Simulation summary

tetragonal Al3 Mn1 (#139) by GGA-PBEsol => phonon-limited resistivity at 300 K 32.0 μΩ cm; vs measured: Al3 Mn1 (phase not stated): resistivity = 500 μΩ cm
tetragonal Hf3 Te2 (#139) by PBEsol + SOC => root mean square Fermi speed 0.44 ×10⁶ m/s, coupling weighted logarithmic mean phonon energy 8.2 meV, coupling weighted root mean square phonon energy 10 meV, lambda times mean square phonon energy 41 meV², phonon energy below which half of lambda lies 6.8 meV, highest phonon energy 22 meV
zircon-type tantalum borate by r²SCAN => highest polar longitudinal frequency 1164 cm-1
high carnegieite (NaAlSiO$_{4}$), electrons as charge carriers by r2SCAN + SOC => Seebeck coefficient at 900 K (doping 1e+18 per cm³) -552 μV/K, Seebeck coefficient at 900 K (doping 1e+19 per cm³) -355 μV/K, Seebeck coefficient at 900 K (doping 1e+20 per cm³) -171 μV/K
Ca2(SO3)(SO4) (P-1), holes by HSE06 + SOC (remark: The holes are so heavy that they may hop rather than move in bands, which the calculation assumes) => Seebeck coefficient at 300 K (doping 1e+18 per cm³) 690 μV/K, Seebeck coefficient at 300 K (doping 1e+19 per cm³) 492 μV/K, Seebeck coefficient at 300 K (doping 1e+20 per cm³) 295 μV/K, Seebeck coefficient at 300 K (doping 1e+21 per cm³) 105 μV/K
tetragonal Bi2 O4 Pd1 (#130), calculated at 300 K by r²SCAN => lattice thermal conductivity 5.1 W/(m K), isotopically pure lattice thermal conductivity 5.1 W/(m K), lattice thermal conductivity in 100 nm grains 3.2 W/(m K), lattice thermal diffusivity 2.4 mm²/s, isochoric heat capacity 2.16 MJ/(m³ K), heat capacity weighted anharmonic linewidth percent of frequency 2.2
triclinic Ag2 Al1 S4 Sb1 (#1) by r²SCAN => largest Pockels coefficient 14.8 pm/V, largest n3r 336 pm/V, largest n3r over the permittivity along the field 18.8 pm/V
trigonal Mg3 O14 P2 Pb3 Te1 (#150) by r²SCAN => nearest neighbours (P–O) 1.53 Å, nearest neighbours (Te–O) 1.92 Å, nearest neighbours (Mg–O) 1.94 Å, nearest neighbours (Pb–O) 2.35 Å
hexagonal Cu1 La3 Se7 Si1 (#173) by r2SCAN+rVV10 and r2SCAN => strongest infrared line 171 cm-1, strongest infrared line's intensity 948 km/mol, total infrared intensity 3306 km/mol, highest polar longitudinal frequency 448 cm-1
monoclinic Cu1 La2 Mn1 O6 (#12) by r2SCAN+U and HSE06 => static dielectric constant 23.9
rhombohedral Cd1 In1 P1 Se1 (#160) by r2SCAN + SOC (remark: The undoped crystal's own electrons and holes change the coefficient by 10 μV/K or more up to 10¹⁸ per cm³ at 900 K, and the second set's often at heavier doping and lower temperature too. Those values hang on the gap, and on giving electrons and holes the same relaxation time. r2SCAN usually makes a gap too narrow. HSE06 gives these bands a gap of 1.29 eV) => undoped Seebeck coefficient (a, 600 K) -570 μV/K, undoped Seebeck coefficient (a, 900 K) -368 μV/K, undoped Seebeck coefficient (c, 600 K) -625 μV/K, undoped Seebeck coefficient (c, 900 K) -385 μV/K
Cd3BeTe4 (P-43m), at 300 K by r2SCAN+rVV10 => median free path (heat carriers) 70 nm, median speed (heat carriers) 1.6 km/s, median lifetime (heat carriers) 43 ps
cubic Co4 S8 Sn1 (#216) by r²SCAN => electron Frohlich coupling 0.049, electron polaron binding 1.6 meV, electron polaron mass 0.36 m_e, mean longitudinal polar phonon 32 meV
monoclinic O5 Te1 Zn2 (#15), calculated at 300 K by r²SCAN => frequency below which heat is carried (50%) 64 cm-1, frequency below which heat is carried (90%) 270 cm-1
SiC (P3m1), electrons by r2SCAN + SOC => highest power factor over relaxation time (300 K) 9.3 ×10¹⁰ W/(m K² s), highest power factor over relaxation time (600 K) 25 ×10¹⁰ W/(m K² s), highest power factor over relaxation time (900 K) 41 ×10¹⁰ W/(m K² s)
orthorhombic Ge5 La1 (#71) by r²SCAN => highest phonon frequency 221 cm-1, mean phonon frequency 121 cm-1, Debye temperature of the mean phonon frequency 231 K, widest phonon gap 16 cm-1, zero point energy 22.4 meV/atom, isochoric specific heat at 298 K 0.289 J/(g K)
K2CoSe2 (Ibam), at 300 K by r2SCAN+rVV10 => lattice thermal conductivity within one 100 nm grain (a) 0.86 W/(m K), lattice thermal conductivity within one 100 nm grain (b) 0.67 W/(m K), lattice thermal conductivity within one 100 nm grain (c) 1.6 W/(m K)
monoclinic Bi1 I1 Mn1 Se2 (#12) by r2SCAN+rVV10 and PBEsol+U => static dielectric constant 31.3
α-zirconium oxide phosphate (#12) by r²SCAN => rms displacement along one axis at 298 K (Zr) 0.065 Å, rms displacement along one axis at 298 K (P) 0.068 Å, rms displacement along one axis at 298 K (O) 0.096 Å
rhombohedral ordered Hg$_{0.8}$Zn$_{0.2}$Te (#160) by r2SCAN+rVV10 (remark: without LO-TO splitting) => highest zone-center phonon 180 cm⁻¹
tetragonal Bi1 Lu1 O4 (#88) by r²SCAN (remark: has imaginary modes) => electronic permittivity 6.07, refractive index 2.46, birefringence 0.142, reflectance below the gap 0.179, electronic polarisability 11.4 Å³ per formula unit, highest polar longitudinal frequency 633 cm-1
full-Heusler Fe$_{2}$NbAl, calculated at 300 K by r²SCAN => cubic forces at classical thermal displacements percent of harmonic 9, four phonon percent of heat carrying phonons scattering 5, tunnelling percent of conductivity 0.00
monoclinic Gd$_{2}$Si$_{2}$O$_{7}$ (gadolinium pyrosilicate) (#14) by r²SCAN => mean phonon frequency (Gd) 136 cm-1, mean phonon frequency (Si) 588 cm-1, mean phonon frequency (O) 477 cm-1
monoclinic Ag2 S3 Sn1 Te1 Zn1 (#8), calculated at 300 K by r2SCAN+rVV10 => frequency below which heat is carried (50%) 44 cm-1, frequency below which heat is carried (90%) 130 cm-1